Computed values

Within PBEsol+D3, Se [R-3] (remark: doubtful: it includes the strain energy of another functional's geometry) is found to have a structural energy difference relative to the P3121 form of 59.12 meV atom⁻¹.
Within CAM-B3LYP, Te [R-3] (remark: doubtful: it includes the strain energy of another functional's geometry) is found to have a structural energy difference relative to the P3121 form of 29.04 meV atom⁻¹.
stishovite (SiO2) was studied in PBEsol, where its structural energy difference relative to the P3121 form equals 59.09 meV atom⁻¹.